Calculated properties

compound & functional & coordination bond length Pb-C, central atom to ligand [Å] & central Pb atomic charge from intrinsic atomic orbitals [e] & q(Pb) of the central atom from Bader analysis [e] \\
\hline
gaseous PbEt2 & PBE0-D3(BJ) & 2.288 & 0.58 & 0.75 \\
gaseous PbMe4 & PBE0-D3(BJ) & 2.225 & 1.04 & 1.20 \\
gaseous PbEt4 & PBE0-D3(BJ) & 2.242 & 0.94 & 1.14 \\